Computed values

formula	method	remark	result
I41/amd Mg2NF(101) on I-42d MgGeP2(110)	r²SCAN+rVV10 with HSE06 band edges	-	valence band offset (Mg₂NF relative to MgGeP₂) -1.44 eV; conduction band offset (Mg₂NF relative to MgGeP₂) 0.14 eV
2D heterostructure SnSe₂/ZrNBr	r²SCAN+rVV10	-	binding energy per unit area 12.71 meV/Å^2; interface spacing 3.547 Å; interface dipole barrier 0.048 eV
Ca₂Si(001)/LaSF(001) interface	r²SCAN+rVV10	-	W_sep 0.86 J/m^2; d_min (film–substrate) 2.70 Å; potential step due to the interface dipole -1.51 eV
Au3Zn on ZnO(10-10)	DFT (r2SCAN)	-	specific interface energy γi 0.83 J/m^2
Ge(100) contacted by Cu	DFT (r2SCAN)	-	specific interface energy γi 1.17 J/m^2
In0.3125Ga0.6875As/AlAs on GaAs(001)	HSE06 with spin–orbit coupling	-	conduction band offset (AlAs relative to In₀.₃₁₂₅Ga₀.₆₈₇₅As) 0.400 eV; valence band offset (In₀.₃₁₂₅Ga₀.₆₈₇₅As relative to AlAs) 0.693 eV; theoretical band gap of In₀.₃₁₂₅Ga₀.₆₈₇₅As 0.878 eV; theoretical band gap of AlAs 1.971 eV
Pm-3m ScAl3(110) on P-3m1 CaMg2N2(10-11)	r²SCAN+rVV10	this method failed a lab check: work of separation	W_sep 1.21 J/m^2
Ru on CdTe(001)	DFT (r2SCAN)	-	specific interface energy γi 1.83 J/m^2